Q: What does ωB97M-V//ωB97X-D3(BJ) give for gaseous CHF2CHF2 (name: 1,1,2,2-tetrafluoroethane) (remark: the ion is at best metastable)?
A: The F 2p character of the excess-electron orbital in the fragmented anion is 24 %.